## θ-Al₂O₃, F-Mg pair (F(O)–Mg(Al)), charge -1, spin 1/2, on the O site with 3 Al at a mean 1.83 Å and the Al site with 6 O at a mean 1.93 Å, about C1 symmetry, nucleus: Mg with 5 O at 1.97 to 2.16 Å and 1 F at 2.14 Å, part of the defect, 3.23 Å from the atom with the most spin
PBEsol on HSE06 geometries results
remark: this charge is never the stable one
CQ(²⁵Mg): 10.8 MHz
Voronoi spin population of the atom: 0.022 electrons

## rocksalt MgO, N-vacancy pair (N(O)–V(O)), charge +2, spin 1/2, about C2 symmetry, nucleus: Mg with 5 O at 2.03 to 2.11 Å and 1 N at 2.19 Å, 2.19 Å from the atom with the most spin, mean of 2 alike
DD-PBE0 on HSE06 geometries results
CQ(²⁵Mg): 3.21 MHz
Voronoi spin population of the atom: 0.038 electrons